First-principles data

With RPBE-D3//r²SCAN+rVV10, we obtain for Si(OEt)4 adsorbed on fluorinated monoclinic HfO2(001), with 7.6 bridging F per nm² (coverage 0.95 per nm², reacted: split into SiC6H15O3 (on Hf and O) and C2H5O (on Hf), 1 Si-O bond opened) (remark: not checked against measurements; one of several forms of this termination; the surface is metastable, as it has a lower form; other products may be lower) a reactive adsorption energy from the gas (negative if exothermic) of -1.95 eV.
Calculations on CF2/α-Al2O3(0001) (clean surface) (coverage 0.73 per nm², reacted: split into CF (on Al and O) and F (on Al), 1 C-F bond opened) with rev-vdW-DF2//r²SCAN+rVV10 (remark: not checked against measurements; other products may be lower) yield a reactive adsorption energy from the gas (negative if exothermic) of -2.56 eV.